DFT results

compound & symmetry & case & method & remark & result \\
\hline
orthorhombic V$_5$Al intermetallic & Cmmm & lattice parameters set to Nb$_5$Al values & DFT (PBEsol) & without LO-TO splitting & ω$_{max}$(Γ) 274 cm^-1 \\
Sc4Rh4Te3S & P-43m & - & r2SCAN meta-GGA & - & enthalpy of formation -1.17 eV atom⁻¹ \\
Cu2ZrP2 & P-3m1 & +4.5% uniaxial strain along [0001] & DFT (PBEsol) & - & cell volume per atom 15.3 Å^3/atom \\
NbMn4Cd & F-43m & - & MACE-MPA-0 (machine-learned potential) & without LO-TO splitting & ω$_{max}$(Γ) 207 cm^-1 \\